Computed values

| compound | space group | case | method | remark | result |
|---|---|---|---|---|---|
| monoclinic HfTe2Cl2(110) | C2/m | 10.7 Å thick | WC | - | E_vac − E_F 5.03 eV |
| tetragonal LaHfRh2 | P4/mmm | - | DFT (r2SCAN) | - | formation enthalpy -0.79 eV/atom |
| delafossite silver aluminium oxide | R-3m | Cu substitutional on Al, on 1 of 7 sublattice sites | DFT (r2SCAN) | - | unit cell dimension a 2.892 angstrom; unit-cell edge length c 18.39 angstrom; avg. dopant–NN distance (6 neighbors) 1.995 angstrom; lattice volume change on a per-atom basis 0.916 % |
| tetragonal Ca2PdCu4Ge3 | P-4m2 | neutral interstitial Ge, 30-atom supercell, referenced to the pure elements | DFT (PBEsol) | - | formation enthalpy 1.30 eV |
| rhombohedral Sc4Zn3Al(11-20) | R-3m | 11.7 Å thick | HSE12 | - | E_vac − E_F 3.97 eV |
| tetragonal Ta3Ir3RuAl | I4/mmm | - | DFT (r2SCAN) | - | volume per atom 15.3 Å^3/atom |
| orthorhombic SrAg2In5 | Immm | - | DFT (PBEsol) | - | B_0 53 GPa |
| ZrVAt6 | P-31m | neutral Zr interstitial, 24-atom cell | CAM-B3LYP | doubtful: the k-mesh, or the interpolation on it, may be too coarse | calculated widest band gap in the vicinity of the Fermi level 3.772 eV; calculated E_LUMO − E_HOMO 3.772 eV; M_tot per cell 7 Bohr magnetons |
| monoclinic Nb4GeSe8 | C2/m | 2D sheet, number of layers: 2 | r2SCAN+SOC | - | E_vac − E_F 5.62 eV |
| WAs | I41md | (110) surface, 5.9 Å film | DFT (r2SCAN) | - | γ_surf 1.34 J m-2 |
| Cs3Rb2AuBi2 | R-3m | neutral Rb vacancy, 32-atom cell | MS1 | - | M_tot per cell 0.920 Bohr magnetons; highest spin magnetic moment among all atomic sites 0.051 Bohr magnetons |
| Sc2InAlC | P4/mmm | - | SevenNet-l3i5 (machine-learned potential) | - | shear modulus (VRH average) 51.42 GPa; E_Hill 132.4 GPa; elastic stiffness c11 204.5 GPa; elastic stiffness c12 21.09 GPa; elastic stiffness c13 76.20 GPa; elastic stiffness c33 184.1 GPa |
| α-RuP4 | P21/c | (010) surface, 7.0 Å film | EV93 | - | electron affinity 4.61 eV |
| LiZn2GaSe4 | I-42m | - | hybrid DFT (HSE06) | - | calculated electronic band gap 2.72 eV |
| hexagonal Li2Ba2SbBi(11-20) | P-6m2 | 9.8 Å thick | DFT (r2SCAN) | - | electron affinity 2.23 eV |
| monoclinic Al4Ga3B3P8As2 | Cm | - | DFT (PBEsol) | doubtful: it relaxed to a cell whose proportions differ from the given one's by over 8% | hole conductivity effective mass (directional harmonic mean) 0.317 m0; energy relative to the composition-weighted average of Al2Ga3P4As and Al2B3P4As in their R3m forms 45.45 meV per atom |
| trigonal Ti2TaAlC2 | P-3m1 | Si substitutional on C (next to 3 Ta and 3 Ti), on 1 of 16 sublattice sites | DFT (PBEsol) | - | substitution energy 3.86 eV |
| tetragonal Ta5Rh4Pt(110) | P4/mmm | 4.0 Å thick | DFT (PBEsol) | - | E_vac − E_F 4.25 eV |
| TiSbP3 | Pm | - | hybrid DFT (HSE06) | - | B_0 93 GPa |
| cubic VPd3 | Pm-3m | - | hybrid DFT (HSE06) | doubtful | elastic stiffness c11 112.0 GPa; elastic stiffness c12 129.3 GPa; elastic stiffness c44 84.68 GPa |
| Sr2Pd2Ag | P4/mbm | (100) surface, 14.8 Å film | hybrid DFT (HSE06) | - | E_vac − E_F 2.30 eV |
| tetragonal Cs2Ca2PAs | P4mm | - | SevenNet-l3i5 (machine-learned potential) | - | elastic stiffness c44 5.63 GPa; ν (Hill average) 0.277 |
| trigonal InAl2PAs2 | P3m1 | neutral Al-site vacancy (site 3 of 4), 48-atom supercell, referenced to the pure elements | PET-OMat-S (machine-learned potential) | - | formation enthalpy 4.16 eV |
| α-stannous selenide | Pnma | Cl substitutional on Se, 12.5% Cl substitution | r2SCAN+rVV10 | - | unit cell dimension a 11.74 angstrom; b 4.082 angstrom; unit-cell edge length c 4.497 angstrom; avg. dopant–NN distance (3 neighbors) 3.013 angstrom; lattice volume change on a per-atom basis -1.238 % |